scandium oxide (Sc3O) (#182) by DFT-PBEsol -> N(E) within ~0.4 eV of E_F 1.241 states/eV per atom
tantalum vanadium oxide (Ta2VO6) (#136), Sn-on-vanadium substitution, 1/4 substitution by DFT-r2SCAN (remark: not the ground state) -> calculated widest gap in the density of states around E_F 0.433 eV, calculated E_LUMO − E_HOMO 0.433 eV